{"formula": "trigonal Sn2SiGe3(11-20) slab", "sg": "P3m1", "case": "4.2 Å layer with hydrogen surface passivation", "xc": "GGA-PBEsol", "slab thickness between the outermost non-H nuclei [Å]": 2.234, "shortest distance between non-H atoms [Å]": 2.392}
{"formula": "β-Ag2Te", "case": "substitutional Se impurity at the Te site, 1 of 8 replaced", "xc": "GGA-PBEsol", "length of lattice vector a [Å]": 7.803, "unit-cell parameter b [Å]": 4.380, "unit-cell edge length c [Å]": 8.918, "avg. dopant–NN distance (8 neighbors) [Å]": 2.842, "per-atom volume change ΔV/V_0 [%]": -1.405}